Calculated properties

KNaNbOF5 (P4/nmm) | r2SCAN | bulk elastic modulus 35 GPa
tetragonal PbHg2S2I2 (P4/mbm, #127) | r²SCAN+rVV10 | bulk elastic modulus 33 GPa
trigonal Ta2NiS4 (P-3m1, #164) | r²SCAN+rVV10 | bulk elastic modulus 75 GPa
tetragonal CaLa2BiN (P4/mmm, #123) | r²SCAN+rVV10 | bulk elastic modulus 71 GPa